rev-vdW-DF2 gives the band of the O-H stretch of OH bonded to two Al (3 modes per cell) at the reacting site after the step O-H* + (O)2MoF4* → (O)3MoF3* + HF (earlier: MoF6 binds at O-H and loses F as HF, then the grafted group loses F as HF to another O-H) on hydroxylated α-Al2O3(0001), with 15.3 bridging OH per nm² (1.4 nm² cell) (remark: not checked against measurements; the product may have lower forms) an infrared intensity (per cell, field normal to the surface) of 35 km/mol.
r2SCAN+rVV10 predicts that Ru(10-10) slab, initially bare, with Cl surface coverage of 13.1 atoms per square nanometre (0.92 nm² cell) (remark: a rebuilt layer, which a real surface needn't reach; r2SCAN+rVV10's magnetism here may be an artefact) has a mean Bader charge before the modification (lifted surface Ru bonded to 5 Cl of the added atoms) of -0.04 e and a mean Bader charge after the modification (lifted surface Ru bonded to 5 Cl of the added atoms) of 1.40 e.
DFT (r2SCAN) predicts that a nearest-neighbor Vac<sub>O</sub>–P<sub>Ge</sub> pair in quartz-type germanium oxide (charge -1, C1 symmetry, local vibrational mode: the 3rd highest of 7, mostly of atoms other than the defect's P, in a phonon gap) (remark: its lab check passed, but had no case like this) has an isotope shift of the harmonic wavenumber (¹⁸O in place of ¹⁶O at an O 1.58 Å from the defect's P) of -16.0 cm-1.
BEEF-vdW on rev-vdW-DF2 geometries gives an ordered monolayer of the carboxylic acid C7H6O2 (R-COOH → RCOO* + H*, R = phenyl, H* on a surface anion) on clean GaN(10-10) surface (remark: not checked against measurements; a small difference, which magnifies errors) a reaction energy per added molecule (on going from 2.43 to 3.04 per nm², negative if favourable) of -3.6 eV and a reaction energy per added molecule (on going from 3.04 to 4.06 per nm², negative if favourable) of -2.2 eV.